Simulation summary

At the r2SCAN+rVV10 level, a Cl atom (bonded to 3 W of the surface) of reacted MoO2Cl2 (split into ClMoO2 (on W) and Cl (on W)) on bare (110)-oriented tungsten surface (surface coverage 0.88 nm⁻²) (remark: other products may be lower) shows a length of the shortest bond from chlorine to surface tungsten of 2.50 Å, a Cl-W bond length to surface (max) of 2.64 Å and a vertical distance above the highest heavy atom of the adsorbate-free surface of 2.0 Å.